DFT results

- monoclinic RuSbAs in P21/c: HSE06 computed bandgap energy 0.7 eV
- tetragonal Mg(BH4)2 in I-4m2: evGW0 computed bandgap energy 10.8 eV